DFT-r2SCAN predicts that neutral interstitial lithium (Liᵢ) in BiCl₆MgRb (P312) (27-atom cell) has a greatest distance moved by any host atom of 1.385 Å. DFT-PBEsol gives a neutral vacancy on the silicon sublattice (V_Si) (site 5 of 6) in Ge₂Si₃Sn₂ (P1) (28-atom cell) a greatest distance moved by any host atom of 1.739 Å. DFT-r2SCAN predicts that neutral interstitial krypton (Krᵢ) in GeSn₂Te₄ (P1̄) (35-atom cell) has a greatest distance moved by any host atom of 3.148 Å. DFT-r2SCAN predicts that a neutral native arsenic interstitial (Asᵢ) in As₃Ga₆P₂Sb (Pmm2) (24-atom cell) (remark: doubtful: a label or description may not fit the structure that was computed) has a greatest distance moved by any host atom of 1.656 Å.